Computed values

With GGA-PBE, we obtain for an antimony substitutional on silicon (next to 6 Co, 1 Ir and 6 Si) in Co$_{3}$IrSi$_{4}$ (space group R3, No. 146) (1 out of 16) a lattice constant a of 6.451 Å, a lattice constant c of 7.977 Å, a mean distance from the doped site to its 13 nearest neighbours of 2.713 Å and a change in volume per atom of 2.456 %.
With GGA-PBEsol, we obtain for La2Bi (space group I4/mmm) a lattice constant a of 4.626 Å, a lattice constant c of 18.33 Å, a density of 8.240 g/cm³, a mean distance to the nearest neighbour of 3.323 Å and a shortest distance between two atoms of 3.271 Å.